According to r2SCAN+rVV10, the reaction MoOCl4 → MoOCl3* + Cl* at a full inhibitor layer of butylphosphonic acid (bound by BuPO3H2 → PC4H10O3* + ½ H2; 5.4 per nm²), less one molecule per cell, on bare tungsten(110) (1.48 nm² periodic slab model) (remark: the inhibitors move aside, over an unknown barrier; the reference layer relaxed to a lower form) has a reacting Mo-Cl distance at the transition state of 3.22 Å, a reacting Mo-W distance at the transition state of 3.25 Å and a reacting Cl-W distance at the transition state of 4.90 Å.
According to r2SCAN+rVV10, the reaction MoCl5 → MoCl4* + Cl* at a full inhibitor layer of 1-hexyne (bound by BuCCH → C6H9* + ½ H2; 5.6 per nm²) on bare TiN(100) surface (1.78 nm² periodic slab model) (remark: the inhibitors move aside, over an unknown barrier) has a reacting Mo-Cl distance at the transition state of 3.07 Å and a reacting Cl-Ti distance at the transition state of 2.32 Å.
According to r2SCAN+rVV10, the reaction MoO2Cl2 → MoO2Cl* + Cl* at a full inhibitor layer of methanesulfonic acid (bound by MeSO3H → CH3SO3* + ½ H2; 5.9 per nm²), less one molecule per cell, on bare molybdenum(110) (1.54 nm² periodic slab model) (remark: its electronic state is in doubt; the inhibitors move aside, over an unknown barrier; the reference layer relaxed to a lower form) has a reacting Mo-Cl distance at the transition state (shorter of two) of 2.46 Å and a reacting Mo-Cl distance at the transition state (longer of two) of 3.32 Å.